DFT results

compound & space group & case & theory & phonon-limited basal-plane resistivity at 300 K [μΩ cm] & c-axis ρe-ph at 300 K [μΩ cm] & total EPC strength λ & electron mean free path (EMFP) at 300 K [nm] & experimental value \\
\hline
Zr4AlSiN2 & P-6m2 & - & r2SCAN meta-GGA & 29.77 & 76.31 & 0.573 & 4.593 & - \\
C40 VSi2 & P6422 & - & DFT (PBEsol) & 62.01 & 32.66 & 0.370 & 4.224 & resistivity 59.6 μΩ cm (CrSi2 type, single crystal, in the basal plane, 298 K), resistivity 34.13 μΩ cm (single crystal, along c, 293 K) \\
tetragonal Ti2Ni2Cu2InAl & P-4m2, no. 115 & same cell size and shape as Ti2Pt2Cu2InAl & DFT (PBEsol) & 50.34 & 65.70 & 0.371 & 3.693 & - \\
tetragonal ScPt2In & I-4m2, no. 119 & - & r2SCAN meta-GGA & 12.35 & 20.68 & 0.260 & 11.20 & - \\